| crystal | symmetry | theory | volume [Å3/atom] |
|---|---|---|---|
| AlNbTiC | #164 | DFT-PBE | 14.3 |